Simulation summary

We ran ωB97X-D3(BJ) on the reactant complex of the gas-phase abstraction Ni(acac)2 + CH3 → Ni(CH3C(O)CHC(CH2)O)(acac) + CH4 (quartet; acac: acetylacetonate) and found that its C-H distance (bond that the reaction breaks) is 1.10 Å, its C-H Mayer bond order (bond that the reaction breaks) is 0.95, its C-H distance (bond that the reaction forms) is 2.87 Å and its C-H Mayer bond order (bond that the reaction forms) is 0.02.

We ran ωB97X-D3(BJ) on the reactant complex of the gas-phase abstraction Ru(C2H5)Cp(CO)2 + NH2 → Ru(CH3CH)Cp(CO)2 + NH3 (doublet) and found that its C-H distance (bond that the reaction breaks) is 1.10 Å, its C-H Mayer bond order (bond that the reaction breaks) is 0.93, its N-H distance (bond that the reaction forms) is 3.06 Å and its N-H Mayer bond order (bond that the reaction forms) is 0.00.

When the gas-phase abstraction Ru(EtCp)2 + CH3 → Ru(cyclo[C(CHCH3)CHCHCHCH])(EtCp) + CH4 is calculated with ωB97X-D3(BJ), the C-H distance (reacting bond in the first reactant) is 1.10 Å, the C-H Mayer bond order (reacting bond in the first reactant) is 0.94, the Hirshfeld charge on the Ru in the first reactant is 0.30 e and the Hirshfeld charge on the C at the reaction site in the first reactant is -0.07 e.

We ran ωB97X-D3(BJ) on gaseous CH2ClBr⁺ (doublet, cation of: bromochloromethane) and found that its C-H distance (center to ligand) is 1.085 Å, its C-Cl distance is 1.754 Å, its C-Br distance is 1.933 Å, its Br-C-Cl angle is 91 degrees, its Br-C-H angle is 111 degrees and its Cl-C-H angle is 112 degrees.

When the transition state of the gas-phase abstraction Ru(PhEt)(chd) + CH3 → Ru(cyclo[CH2CHCHCHCHCH])(PhEt) + CH4 (doublet path; PhEt: ethylbenzene, chd: 1,3-cyclohexadiene) is calculated with ωB97X-D3(BJ), the C-H distance (breaking bond) is 1.27 Å, the C-H Mayer bond order (breaking bond) is 0.56, the C-H distance (forming bond) is 1.43 Å and the C-H Mayer bond order (forming bond) is 0.48.

We ran ωB97X-D3(BJ) on gaseous CHF2I⁻ (doublet, in loosely held pieces, anion of: difluoroiodomethane) and found that its C-H distance is 1.099 Å, its shortest C-F distance is 1.340 Å and its C-I distance is 3.833 Å.

When gaseous CH3F (name: fluoromethane) is calculated with ωB97X-D3(BJ), the C-H distance (center to ligand) is 1.093 Å, the C-F distance is 1.386 Å, the F-C-H angle is 109 degrees and the H-C-H angle is 110 degrees.

When the gas-phase abstraction Ru(cymene)(tmm) + H → Ru(cyclo[C(CH(CH2)(CH3))CHCHC(CH3)CHCH])(tmm) + H2 (cymene: p-cymene, tmm: trimethylenemethane) is calculated with ωB97X-D3(BJ), the C-H distance (reacting bond in the first reactant) is 1.10 Å, the C-H Mayer bond order (reacting bond in the first reactant) is 0.97, the Hirshfeld charge on the Ru in the first reactant is 0.34 e and the Hirshfeld charge on the C at the reaction site in the first reactant is -0.12 e.

When the homogeneous gas reaction AlH(CH3)2 + OH → AlH(CH2)(CH3) + H2O (abstraction route) is calculated with ωB97X-D3(BJ), the C-H distance (reacting bond in the first reactant) is 1.11 Å, the C-H Mayer bond order (reacting bond in the first reactant) is 0.93, the Hirshfeld charge on the Al in the first reactant is 0.55 e and the Hirshfeld charge on the C at the reaction site in the first reactant is -0.32 e.

When the product complex of the gas-phase abstraction Ru(dmpd)2 + OH → Ru(CH3C(CH2)CHC(CH2)CH2)(dmpd) + H2O (doublet; dmpd: 2,4-dimethylpentadienyl) is calculated with ωB97X-D3(BJ), the C-H distance (bond that the reaction breaks) is 4.17 Å, the C-H Mayer bond order (bond that the reaction breaks) is 0.00, the O-H distance (bond that the reaction forms) is 0.97 Å and the O-H Mayer bond order (bond that the reaction forms) is 0.95.

We ran ωB97X-D3(BJ) on the gas-phase abstraction Ru(chd)(CO)3 + CH3 → Ru(cyclo[CH2CHCHCHCHCH])(CO)3 + CH4 (chd: 1,3-cyclohexadiene) and found that its C-H distance (reacting bond in the first reactant) is 1.10 Å, its C-H Mayer bond order (reacting bond in the first reactant) is 0.94, its Hirshfeld charge on the Ru in the first reactant is 0.28 e and its Hirshfeld charge on the C at the reaction site in the first reactant is -0.08 e.

When the reactant complex of the gas-phase abstraction Pt(acac)2 + H → Pt(CH3C(O)CHC(CH2)O)(acac) + H2 (doublet; acac: acetylacetonate) is calculated with ωB97X-D3(BJ), the C-H distance (bond that the reaction breaks) is 1.10 Å, the C-H Mayer bond order (bond that the reaction breaks) is 0.95, the H-H distance (bond that the reaction forms) is 4.55 Å and the H-H Mayer bond order (bond that the reaction forms) is 0.00.

We ran ωB97X-D3(BJ) on the reactant complex of the gas-phase abstraction Ni(dmap)2 + OH → Ni(CH3N(CH3)CH2CH(CH2)O)(dmap) + H2O (doublet; dmap: 1-dimethylamino-2-propoxide) and found that its C-H distance (bond that the reaction breaks) is 1.10 Å, its C-H Mayer bond order (bond that the reaction breaks) is 0.96, its O-H distance (bond that the reaction forms) is 3.39 Å and its O-H Mayer bond order (bond that the reaction forms) is 0.00.

When the gas-phase abstraction Nb((CH3)3CN)(N(CH3)2)3 + H → Nb(CH3C(CH2)(CH3)N)(N(CH3)2)3 + H2 is calculated with ωB97X-D3(BJ), the C-H distance (reacting bond in the first reactant) is 1.10 Å, the C-H Mayer bond order (reacting bond in the first reactant) is 0.96, the Hirshfeld charge on the Nb in the first reactant is 0.78 e and the Hirshfeld charge on the C at the reaction site in the first reactant is -0.12 e.

We ran ωB97X-D3(BJ) on the reactant complex of the gas-phase abstraction Ru(chd)(CO)3 + Cl → Ru(cyclo[CH2CHCHCHCHCH])(CO)3 + HCl (doublet; chd: 1,3-cyclohexadiene) and found that its C-H distance (bond that the reaction breaks) is 1.10 Å, its C-H Mayer bond order (bond that the reaction breaks) is 0.92, its Cl-H distance (bond that the reaction forms) is 2.78 Å and its Cl-H Mayer bond order (bond that the reaction forms) is 0.00.

We ran ωB97X-D3(BJ) on the transition state of the gas-phase abstraction Ir(acac)(CO)2 + CH3 → Ir(CH3C(O)CHC(CH2)O)(CO)2 + CH4 (doublet path; acac: acetylacetonate) and found that its C-H distance (breaking bond) is 1.29 Å, its C-H Mayer bond order (breaking bond) is 0.56, its C-H distance (forming bond) is 1.41 Å and its C-H Mayer bond order (forming bond) is 0.49.

When the pre-reaction complex for the gas-phase abstraction reaction SiH3N(CH3)2 + Cl → SiH3N(CH2)(CH3) + HCl (spin multiplicity 2) is calculated with ωB97X-D3(BJ), the C-H distance (bond that the reaction breaks) is 1.10 Å, the C-H Mayer bond order (bond that the reaction breaks) is 0.95, the Cl-H distance (bond that the reaction forms) is 3.08 Å and the Cl-H Mayer bond order (bond that the reaction forms) is 0.00.

When the first-order saddle point along the gas-phase abstraction path from SiH2(CH3)2 + OH to SiH2(CH2)(CH3) + H2O (on the doublet potential energy surface) is calculated with ωB97X-D3(BJ), the C-H distance (breaking bond) is 1.20 Å, the C-H Mayer bond order (breaking bond) is 0.69, the O-H distance (forming bond) is 1.35 Å and the O-H Mayer bond order (forming bond) is 0.35.

We ran ωB97X-D3(BJ) on the reactant complex of the gas-phase abstraction Ru(dmbd)(CO)3 + OH → Ru(CH3C(CH2)C(CH2)CH2)(CO)3 + H2O (doublet; dmbd: 2,3-dimethylbutadiene) and found that its C-H distance (bond that the reaction breaks) is 1.10 Å, its C-H Mayer bond order (bond that the reaction breaks) is 0.93, its O-H distance (bond that the reaction forms) is 2.17 Å and its O-H Mayer bond order (bond that the reaction forms) is 0.00.

We ran ωB97X-D3(BJ) on the product-side complex on the gas-phase pathway from SiCl3(CH2CH2CH3) + Si(O)(OSiH3)3 to SiCl3(CHCH2CH3) + Si(OH)(OSiH3)3 (doublet; second reactant: a molecular model of a non-bridging oxygen, which is an Si-O radical; surface modeled: silica) and found that its C-H distance (bond that the reaction breaks) is 3.20 Å, its C-H Mayer bond order (bond that the reaction breaks) is 0.00, its O-H distance (bond that the reaction forms) is 0.96 Å and its O-H Mayer bond order (bond that the reaction forms) is 0.90.

When the transition state of the gas-phase abstraction Ir(MeCp)(cod) + OH → Ir(cyclo[C(CH2)CHCHCHCH])(cod) + H2O (doublet path; cod: 1,5-cyclooctadiene) is calculated with ωB97X-D3(BJ), the C-H distance (breaking bond) is 1.20 Å, the C-H Mayer bond order (breaking bond) is 0.71, the O-H distance (forming bond) is 1.35 Å and the O-H Mayer bond order (forming bond) is 0.34.

When the homogeneous gas reaction AlH(CH3)2 + CH3 → AlH(CH2)(CH3) + CH4 (abstraction route) is calculated with ωB97X-D3(BJ), the C-H distance (reacting bond in the first reactant) is 1.11 Å, the C-H Mayer bond order (reacting bond in the first reactant) is 0.93, the Hirshfeld charge on the Al in the first reactant is 0.55 e and the Hirshfeld charge on the C at the reaction site in the first reactant is -0.32 e.

We ran ωB97X-D3(BJ) on the gas-phase abstraction Ru(C2H5)Cp(CO)2 + NH2 → Ru(CH3CH)Cp(CO)2 + NH3 and found that its C-H distance (reacting bond in the first reactant) is 1.10 Å, its C-H Mayer bond order (reacting bond in the first reactant) is 0.95, its Hirshfeld charge on the Ru in the first reactant is 0.33 e and its Hirshfeld charge on the C at the reaction site in the first reactant is -0.20 e.

We ran ωB97X-D3(BJ) on the reactant complex of the gas-phase abstraction Ru(EtCp)(dmpd) + H → Ru(cyclo[C(CH2CH2)CHCHCHCH])(dmpd) + H2 (doublet; dmpd: 2,4-dimethylpentadienyl) and found that its C-H distance (bond that the reaction breaks) is 1.10 Å, its C-H Mayer bond order (bond that the reaction breaks) is 0.97, its H-H distance (bond that the reaction forms) is 2.56 Å and its H-H Mayer bond order (bond that the reaction forms) is 0.00.